First-principles data

BEEF-vdW on rev-vdW-DF2 geometries run on (0001) surface of β-Si3N4 with OH and NH coverages of 6.0 and 6.0 nm⁻², ordered monolayer of the silanetriol C11H26O3Si (O-H* + R-Si(OH)3 → O-Si(OH)2R* + H2O, R = undecyl) (remark: this kind of calculation missed its lab check; the silanes aren't cross-linked) finished: optimal packing density in terms of energy per molecule, comparing 2 and 4 = 2.00 molecules/nm²